Simulation summary

compound, symmetry, system, functional, remark, transverse speed of sound in a polycrystal [km/s], elastic Debye temperature [K], experiment
ordered Ta0.5Nb0.5N, "Fdd2, #43", -, MACE-MPA-0 (machine-learned potential), -, 3.910, 586.4, -
FeNiO2, "Fd-3m, #227", -, PET-OMat-S (machine-learned potential), not the ground state, 2.414, 377.5, -
Ti2VCN2, C2, C2 order, GFN1-xTB (tight binding), -, 4.515, 728.5, -
ordered Al0.5In0.5, "R-3m, #166", -, DFT (PBE), -, 1.004, 121.0, -
NbMo3N4, "P-6m2, #187", ordered P-6m2 structure with 12% unlike-atom pairs, MACE-MPA-0 (machine-learned potential), -, 4.588, 702.0, -
Ti, Fm-3m, -, DFT-LDA, doubtful, 2.470, 328.9, "Ti (P63/mmc): transverse speed of sound = 3.182 km/s (293 K); Ti (hcp, P63/mmc): Debye temperature = 430 K"
Al2NP, "Pmc2_1, #26", -, r2SCAN meta-GGA, -, 5.148, 695.8, -
polar orthorhombic ZrO2, -, -, RPBE, -, 3.781, 548.1, "ZrO2 (phase not stated): transverse speed of sound = 3660 m/s (ceramic, sample density 5.70 g/cm3)"